crystal & symmetry & case & functional & remark & result \\
\hline
Pb15Zr16O45(TeO3) & P1 & - & a calculation of effective masses (r²SCAN on HSE06's structure, without spin-orbit coupling) & - & distance from the holes' edge to the other spin's 0.00 eV \\
NaGaSi2O6 & P4_32_12 & - & r2SCAN & - & density 3.09 g/cm³; energy above competing phases 34 meV/atom; cohesive energy 5.69 eV/atom \\
La3Sc2Si3O9N3 & R-3c & - & HSE06 & - & formation energy -2.85 eV per atom \\
thallium titanium oxide (Tl2TiO3) & P-1 & - & HSEsol & - & calculated least direct gap 2.28 eV; calculated band gap with spin-orbit coupling 2.13 eV; density 7.45 g/cm³; energy above competing phases 31 meV/atom \\
Mg-In compound Mg3In4 & R-3 & - & r²SCAN+rVV10 & - & net magnetic moment 0.00 μB per atom \\
hafnium platinum boride (Hf10Pt3B17) & Cmcm & (010) surface plane & learned potential, on a structure that it relaxed and DFT didn't & - & adsorption energy of O by a learned potential, on a structure that it relaxed and DFT didn't -0.68 eV \\
barium strontium titanium oxide (Ba2SrTi2O7) & I4/mmm & - & HSE06 & - & calculated least direct gap 3.60 eV; calculated band gap with spin-orbit coupling 3.45 eV \\
Sr8Pd & Fm-3m & - & PBEsol & - & mean surface energy of the equilibrium shape 0.37 J/m²; flatness of the equilibrium shape 1; elongation of the equilibrium shape 1; formation energy of a 5 nm particle -0.012 eV per atom \\
bismuth magnesium sulfide (Bi2MgS4) & Fd-3m & - & G0W0 with the Wannier-Mott model (from r²SCAN) & with the binding by the Wannier-Mott model & energy of the lowest direct exciton by G0W0 and the Bethe-Salpeter equation 2.94 eV \\
Y-Co-Ga compound YCoGa & Pnma & (101) surface plane & RPBE & - & adsorption energy of N by RPBE -0.91 eV \\
Sr-Rh-Bi compound Sr5Rh2Bi & I4/mcm & - & r2SCAN & - & density 5.45 g/cm³; energy above competing phases -6 meV/atom; cohesive energy 3.28 eV/atom; states at Fermi level 0.49 per eV per atom \\
MgInAsTe & P-3m1 & - & r²SCAN+rVV10 & - & volume 26.8 Å³ per atom \\